Calculated properties

* amorphous InGaZnO4 (cooled at 3 K/ps), O atom (bonded to 2 Ga and 1 Zn; 3.24 Å from the defect) at an O vacancy holding one H (charge -1; as H on metal; the missing O was bonded to 1 In, 1 Ga and 2 Zn; nearest metals Ga at 1.7 Å, Zn at 1.9 Å, In at 2.4 Å, Zn at 2.5 Å and Ga at 3.5 Å): HSE06 on r2SCAN geometries (remark: such values missed their lab check; a learned potential made the glass; it may ionize in a larger cell; metals trap two of the electrons, and in HSE06 such forms are almost never as stable as charge +1) quadrupole coupling C_Q of ¹⁷O 4.49 MHz